DFT results

We ran r²SCAN on TiMoCN [P4/mmm] (on the lattice of TiZrCN) and found that its lowest Γ-point phonon frequency excluding acoustic modes (imaginary reported as negative) is 64.21 cm⁻¹.
We ran GGA-PBEsol on Eu2Ni3 [P-3m1] and found that its lowest Γ-point phonon frequency excluding acoustic modes (imaginary reported as negative) is 43.32 cm⁻¹.
We ran rVV10 on C7H7Cl2CuN7 [P-1] (at 3 GPa) and found that its lowest Γ-point phonon frequency excluding acoustic modes (imaginary reported as negative) is 43.32 cm⁻¹.
When Cd3In [Pm-3m] (+0.8% biaxial strain in the (001) plane) is calculated with r²SCAN, the lowest Γ-point phonon frequency excluding acoustic modes (imaginary reported as negative) is 52.66 cm⁻¹.
When Li2SrGeS3Se [Cm] is calculated with PET-OMat-S (machine-learned potential), the lowest Γ-point phonon frequency excluding acoustic modes (imaginary reported as negative) is 87.44 cm⁻¹.
We ran GGA-PBEsol on Cu3ClI2 [Imm2] and found that its lowest Γ-point phonon frequency excluding acoustic modes (imaginary reported as negative) is 40.67 cm⁻¹.
When PdNi6 [R-3m] is calculated with EAM (force field), the lowest Γ-point phonon frequency excluding acoustic modes (imaginary reported as negative) is 53.65 cm⁻¹.
When MgSn4S5 [I4/m] is calculated with GGA-PBEsol, the lowest Γ-point phonon frequency excluding acoustic modes (imaginary reported as negative) is -33.54 cm⁻¹.
When NiPd3 [Cmmm] is calculated with EAM (force field), the lowest Γ-point phonon frequency excluding acoustic modes (imaginary reported as negative) is 73.58 cm⁻¹.
When ordered Mg3Ga0.5Al0.5 [P4/mmm] is calculated with SevenNet-l3i5 (machine-learned potential), the lowest Γ-point phonon frequency excluding acoustic modes (imaginary reported as negative) is 78.01 cm⁻¹.
We ran rVV10 on C4H12F4O2Se2Sn2 [P-1] (at 4 GPa) and found that its lowest Γ-point phonon frequency excluding acoustic modes (imaginary reported as negative) is 64.47 cm⁻¹.
When V5Ta3 [P4/mmm] is calculated with PET-OMAD-S (machine-learned potential), the lowest Γ-point phonon frequency excluding acoustic modes (imaginary reported as negative) is 24.80 cm⁻¹.
When LaHfP2 [R-3m] is calculated with r²SCAN, the lowest Γ-point phonon frequency excluding acoustic modes (imaginary reported as negative) is 102.8 cm⁻¹.
When Ti4PbSiN2 [P2/m] is calculated with HISS, the lowest Γ-point phonon frequency excluding acoustic modes (imaginary reported as negative) is -44.38 cm⁻¹.
We ran r²SCAN+rVV10 on CO2 [P42/mnm] (at 2 GPa) and found that its lowest Γ-point phonon frequency excluding acoustic modes (imaginary reported as negative) is 133.3 cm⁻¹.
When MgZrSe2 [P63/mmc] is calculated with GGA-PBEsol, the lowest Γ-point phonon frequency excluding acoustic modes (imaginary reported as negative) is 66.67 cm⁻¹.